Within HSE06 ΔSCF on r2SCAN+rVV10 geometries, a C atom (in C4H10AlO; bonded to 3 H and Al) of the adsorbed product of the step O-H* + AlMe2(OiPr) → O-AlMe(OiPr)* + CH4 on amorphous SiO<sub>2</sub> surface at a coverage of 4.1 OH per nm² (areal coverage of 0.69 per square nanometer) (remark: its lab check passed, but had no case like this; one small patch, and a learned potential made the glass; the surface is metastable, as it has a lower form; the product may have lower forms) is found to have a core-level C 1s binding energy (from the vacuum level of the adsorbate-free surface, calibrated to one measured line) of 289.16 eV. Within HSE06 ΔSCF on r2SCAN+rVV10 geometries, a C atom (in C2H5; bonded to 3 H and C) of reacted AlEt3 (split into C4H10AlF (with F from the slab, on F) and C2H5 (on Si)) on β-Si3N4(0001) with 6.0 F and 6.0 NH per nm² (coverage 0.67 per nm²) (remark: its lab check passed, but had no case like this; other products may be lower) is found to have a core-level C 1s binding energy (from the vacuum level of the adsorbate-free surface, calibrated to one measured line) of 290.26 eV. Within HSE06 ΔSCF on r2SCAN+rVV10 geometries, a C atom (in C10H24N3W; bonded to N and 3 C; C-N 1.50 Å, C-C 1.53 to 1.54 Å) of the adsorbed product of the step O-H* + W(NtBu)2(NMe2)2 → O-W(NtBu)2(NMe2)* + HNMe2 on hydroxylated m-HfO<sub>2</sub>(-111) with terminal and bridging OH coverages of 2.3 and 2.3 nm⁻² (areal coverage of 0.76 per square nanometer) (remark: its lab check passed, but had no case like this; the product may have lower forms) is found to have a core-level C 1s binding energy (from the vacuum level of the adsorbate-free surface, calibrated to one measured line) of 290.67 eV. A C atom (bonded to O and Co; one of 2 alike) of intact adsorbed CoCp(CO)2 on monoclinic ZrO<sub>2</sub>(-111) hydroxylated to 4.5 bridged OH groups/nm² (areal coverage of 0.75 per square nanometer) was studied in PBEsol ΔSCF on r2SCAN+rVV10 geometries (remark: its lab check passed, but had no case like this; less sure, as electrons probably drifted into a level that the hole pulls down), where its core-level C 1s binding energy (from the vacuum level of the adsorbate-free surface, calibrated to one measured line) equals 292.41 eV.